1. beta-Si3N4, potassium dopant on a silicon site, relaxed off-site K, interstitial–vacancy-like configuration, defect charge -3: GGA-PBEsol (remark: its small supercell probably lowers the symmetry; rough, as a distortion around the defect is nearly unstable) K self-force constant along the softest principal axis 2.9 eV/Å², intermediate principal on-site spring constant k_mid of potassium 7.3 eV/Å², largest eigenvalue of the on-site force-constant matrix of K 14.5 eV/Å²